Calculated properties

Task: estimate the HSE result for InAlSe2 (C2/m) (constrained to the InAlS2 lattice).
Answer: density of states within about 0.2 eV of the Fermi level 0.024 states/eV per atom

Task: estimate the SG4 result for V3Mo5 (P4/mmm).
Answer: density of states within about 0.2 eV of the Fermi level 0.568 states/eV per atom

Q: What does AM05 give for Co2PdSn4 (R-3m) ((0001) plane strained biaxially by +2.25%)?
A: The density of states within about 0.2 eV of the Fermi level is 0.685 states/eV per atom.

Task: estimate the LDA result for VZn (P21/m) (constrained to the VCu lattice).
Answer: density of states within about 0.2 eV of the Fermi level 0.825 states/eV per atom